First-principles data

PtPdNi₂Ge₄ in Pm, monoclinic, biaxially strained by -1% in the (001) plane by r²SCAN -> volume 14.8 Å³ per atom
Cu4ICl3 in P-43m, -2% biaxial strain in the (111) plane by GGA-PBEsol -> hole mass (harmonic mean over directions) 0.593 m_e, energy relative to the unstrained cell 3.973 meV/atom, mean in-plane stress, positive in tension -1.413 GPa
ScYO₃ in R32, rhombohedral by HSE -> computed band gap 6.13 eV [observed: ScYO3 (phase not stated): band gap 5.8 eV (film, co-sputtered on Ge)]
SiO2 in P3121, +3.6% biaxial strain in the (0001) plane by GGA-PBEsol -> energy relative to the unstrained cell 7.350 meV/atom, mean in-plane stress, positive in tension 2.433 GPa
HfSnS2Te2, sheet, -1.5% uniaxial strain in its plane, at right angles to a shortest lattice vector by GGA-PBEsol -> transverse strain in the plane 0.462 %
hexagonal diamond tin in P6₃/mmc, hexagonal by LDA -> density of states within about 0.2 eV of the Fermi level 0.031 states/eV per atom, shear modulus (Hill average) 27.84 GPa, Young's modulus (Hill average) 69.51 GPa, elastic constant C11 86.64 GPa, elastic constant C12 29.44 GPa, elastic constant C13 20.16 GPa [observed: Sn (tetragonal (white tin), I41/amd): Young's modulus 53 GPa; Sn (β (tetragonal), I41/amd): shear modulus 20.6 GPa]
AlB2-type hafnium diboride in P6/mmm, hexagonal, at p = 12 GPa by GGA-PBEsol -> change in volume -4.116 %
Sr₂ZrTiO₆ in P4mm, tetragonal by GGA-PBEsol -> volume 13.1 Å³ per atom